Simulation summary

Within r2SCAN+rVV10, the 180° DW on (10-10) in wurtzite-type CdSe (IDB* (zigzag) inversion domain wall, biaxial strain -3% normal to the polar axis) (remark: this method missed its lab check) is found to have an expansion perpendicular to the domain wall of 9 pm.
the 180° DW on (11-20) in wurtzite-type BN (armchair IDB, +2% biaxial strain in the c-plane) was studied in r2SCAN+rVV10 (remark: this method missed its lab check), where its expansion perpendicular to the domain wall equals 3 pm.
the 180° DW on (31-40) in wurtzite-type InN (IDB* wall with one kink per 3.5 unit cells, moving by kink propagation) was studied in r2SCAN+rVV10 (remark: this method missed its lab check; one structure has almost no gap), where its expansion perpendicular to the domain wall equals 7 pm.
Within r2SCAN+rVV10, the 180° DW on (10-10) in wurtzite-type CdS (IDB* (zigzag) inversion domain wall, biaxial strain +3% normal to the polar axis) (remark: this method missed its lab check) is found to have an expansion perpendicular to the domain wall of 9 pm.
the 180° DW on (10-10) in wurtzite-type MgTe (zigzag inversion domain boundary IDB*) was studied in r2SCAN+rVV10 (remark: this method missed its lab check), where its expansion perpendicular to the domain wall equals 7 pm.
Within r2SCAN+rVV10, the 180° DW on (10-10) in wurtzite-type ZnO (IDB* (zigzag) inversion domain wall, biaxial strain -1% normal to the polar axis) (remark: this method missed its lab check) is found to have an expansion perpendicular to the domain wall of 7 pm.
the 180° DW on (31-40) in wurtzite-type LiI (IDB* wall with one kink per 3.5 unit cells, moving by kink propagation) was studied in r2SCAN+rVV10 (remark: this method missed its lab check), where its expansion perpendicular to the domain wall equals 7 pm.
Within r2SCAN+rVV10, the 180° domain wall on (11-20) in wurtzite AgI (the armchair inversion boundary, at -3% biaxial strain across the polar axis) (remark: this method missed its lab check) is found to have an expansion perpendicular to the domain wall of -25 pm.